Computed values

We ran HSE06 on Ba5Hf3O10(O2) (P2/m) and found that its calculated least direct gap is 4.35 eV.

When Ba5CuO(PO4)3 (P63/m) is calculated with HSE06, the calculated least direct gap is 4.21 eV, the calculated band gap with spin-orbit coupling is 4.16 eV, the density is 4.92 g/cm³ and the energy above competing phases is -2 meV/atom.